First-principles data

Ni(001) on CaF2(111) (fluorite structure) by r2SCAN+rVV10 (remark: this method failed a lab check: a work of adhesion's change between two substrates) -> interfacial cleavage energy 0.61 J/m², min(W_sep, 2γ_metal) 0.61 J/m², wetting angle θ 142 deg
tetragonal TiH₂ (101) on a HfO₂ (001) (Pbca) substrate by r2SCAN+rVV10 -> shortest interfacial contact distance 1.96 Å, interfacial dipole energy -0.08 eV
P6/mmm VB2(10-11) on Pnma MoO3(100) by r2SCAN+rVV10 -> shortest interfacial contact distance 1.42 Å, interfacial dipole energy -1.82 eV
Fm-3m YN(100) on I-42d AgAlTe2(110) by r2SCAN+rVV10 -> work of separation (WoS) 0.67 J/m², shortest interfacial contact distance 1.85 Å, interfacial dipole energy -1.85 eV
LaSi/Si (100) interface, with N segregated at the interface by r2SCAN with HSE06 band edges (remark: this method failed its lab check) -> ΦBn 0.29 eV, ΦBp 0.83 eV
orthorhombic BaTiO₃ (100) deposited on half-Heusler HoNiSb (100) by r2SCAN+rVV10 with HSE06 band edges (remark: 4f levels left out) -> valence band offset (BaTiO₃ relative to HoNiSb) -3.43 eV, conduction band offset (BaTiO₃ relative to HoNiSb) -0.33 eV
Pd (111)–Ti₅Si₃ (101̄0) (Mn5Si3 structure) interface by r2SCAN+rVV10 -> equilibrium interfacial distance d0 1.73 Å
amorphous Be₀.₆Ti₀.₄O₁.₄/4H-SiC by dielectric-dependent PBE0 (remark: a learned potential made the glass) -> calculated Eg (insulator) 5.262 eV